DFT results

In experiments on AlAs (zincblende, F-43m), the electron affinity is 3.5 eV (298 K).
Task: estimate the LAK result for a zinc blende AlAs(110) slab (12.2 Å thick film).
Answer: electron affinity χ 4.07 eV

Measurements on S2 Sn1 (P-3m1) find an electron affinity of 4.24 eV.
Task: estimate the LDA result for a tetragonal S2 Sn1(110) slab in I-42d, tetragonal (9.5 Å thick film).
Answer: electron affinity χ 5.14 eV

Q: What does HSE06 give for a monoclinic ordered PbSe₀.₆Te₀.₄(100) slab in C2/m, monoclinic (19.4 Å thick film)?
A: The electron affinity χ is 4.00 eV.

Experiment gives CdS (P63mc) an electron affinity of 4.5 eV.
Task: estimate the r2SCAN+D4 result for a hexagonal CdS(10-10) slab (7.1 Å thick film).
Answer: electron affinity χ 4.16 eV

Task: estimate the PBE result for a rhombohedral As1 Bi1(11-20) slab in R3m, rhombohedral (12.6 Å thick film).
Answer: electron affinity χ 4.40 eV

Task: estimate the LDA result for a sheet of BiSbSeTe2 in C2/m (3 layers).
Answer: electron affinity χ 4.86 eV

Q: What does HSE06@PBE give for the (110) surface of In2Si2O7 in C2/m (10.5 Å film)?
A: The electron affinity χ is 4.73 eV.

Task: estimate the HSE06@PBE result for a tetragonal Al3 As1 P2(100) slab in I-4m2, tetragonal (9.9 Å thick film).
Answer: electron affinity χ 4.39 eV

Task: estimate the PBE+D3(BJ) result for an atomically thin sheet of 3R-MoSSe in R3m, rhombohedral (2 ML) (remark: doubtful).
Answer: electron affinity χ 3.57 eV

Task: estimate the PBE+rVV10L result for an atomically thin sheet of monoclinic ordered W₀.₅Mo₀.₅S₁.₅Se₀.₅ in Cm, monoclinic (2 ML) (remark: doubtful).
Answer: electron affinity χ 4.53 eV

Q: What does PBE give for Sb at the Ge position in a sheet of Cr1 Ge1 Te3 (1 of 6 replaced) (remark: doubtful)?
A: The electron affinity χ is 4.79 eV.

Q: What does HSE06 give for a monoclinic In1 Te1(010) slab in C2/m, monoclinic (6.7 Å thick film) (remark: doubtful: the step to a band edge, which was taken from another method's bands, may not hold here)?
A: The electron affinity χ is 4.58 eV.

Task: estimate the HSE06 result for a tetragonal Al3 As2 Sb1(100) slab in I-4m2, tetragonal (6.3 Å thick film).
Answer: electron affinity χ 4.86 eV

Q: What does PBEsol give for a tetragonal ordered Sn₀.₅Ge₀.₅O₂(001) slab in P-42₁m, tetragonal (18.3 Å thick film)?
A: The electron affinity χ is 5.74 eV.

Task: estimate the r²SCAN result for a tetragonal Ga1 Li1 O2(110) slab in P4/mmm, tetragonal (8.5 Å thick film).
Answer: electron affinity χ 4.74 eV

Task: estimate the PBEsol result for N substituting for O in a sheet of Tl2O (1 in 12).
Answer: electron affinity χ 4.53 eV

In the lab, HfO2 (phase not stated) shows an electron affinity of 2.7 eV.
Task: estimate the PBE result for a rutile HfO₂(100) slab in P4₂/mnm, tetragonal (12.1 Å thick film).
Answer: electron affinity χ 3.75 eV

Task: estimate the LDA result for an orthorhombic Ca2 O4 Sn1(010) slab in Pbam, orthorhombic (9.7 Å thick film).
Answer: electron affinity χ 2.65 eV

Q: What does PW91 give for the (110) surface of LiBO2 in I-42d (8.9 Å film)?
A: The electron affinity χ is 1.11 eV.

Task: estimate the HSE06@PBE result for a rhombohedral N2 Si1 Zn1(11-20) slab in R3m, rhombohedral (9.2 Å thick film).
Answer: electron affinity χ 3.94 eV

Task: estimate the HSE06@PBE result for an α-quartz GeO₂(0001) slab in P3₂21, trigonal (9.6 Å thick film).
Answer: electron affinity χ 4.35 eV

Q: What does revPBE give for a tetragonal ordered AlP₀.₈As₀.₂(100) slab in I-4, tetragonal (4.4 Å thick film)?
A: The electron affinity χ is 4.54 eV.

Q: What does PBEsol give for the (11-20) surface of GaVC2 in P63mc (8.2 Å film)?
A: The electron affinity χ is 4.14 eV.

In experiments on Nb2 O5 (phase not stated), the electron affinity is 4.25 eV.
Task: estimate the PBE result for an orthorhombic Nb2 O5(010) slab in Pmmn, orthorhombic (12.9 Å thick film).
Answer: electron affinity χ 4.42 eV

Task: estimate the PBE+D3(BJ) result for an orthorhombic ordered Mg₀.₂₅Zn₀.₇₅S(100) slab in Pmn2₁, orthorhombic (7.7 Å thick film).
Answer: electron affinity χ 2.86 eV

Task: estimate the PBE result for a neutral W monovacancy in a sheet of S1 Se1 W1 (calculated in a cell of 36 atoms) (remark: doubtful).
Answer: electron affinity χ 4.69 eV

Q: What does r2SCAN+D4 give for an atomically thin sheet of trigonal ordered GaSe₀.₅S₀.₅ in P3m1, trigonal (4 ML)?
A: The electron affinity χ is 3.77 eV.

Task: estimate the PBEsol result for an orthorhombic Au2 O3(010) slab in Fdd2, orthorhombic (12.8 Å thick film).
Answer: electron affinity χ 6.32 eV

Task: estimate the PBEsol result for the (11-20) surface of ScInO3 in R3c (8.1 Å film).
Answer: electron affinity χ 4.53 eV

When SnS (Pnma) is measured, the electron affinity is 3.65 eV (single crystal, 300 K, XPS and IPES).
Q: What does LDA give for an alpha-SnS(110) slab in Pnma, orthorhombic (9.5 Å thick film)?
A: The electron affinity χ is 4.53 eV.

Q: What does RPBE give for a trigonal As1 Ga2 N1(11-20) slab in P3m1, trigonal (3.6 Å thick film)?
A: The electron affinity χ is 3.11 eV.

Q: What does PBEsol give for a rhombohedral C1 Ga2 S1(11-20) slab in R3m, rhombohedral (5.3 Å thick film)?
A: The electron affinity χ is 4.57 eV.